Simulation summary

Crystal  Space group  Functional  Remark  Energy of mixing from Ga3Al3AsSb5 and Ga3B3AsSb5 in the P1 structure [meV/atom]
Al1 As1 B2 Ga3 Sb5  Cm  HSE06  doubtful: it includes the strain energy of another functional's geometry  39.35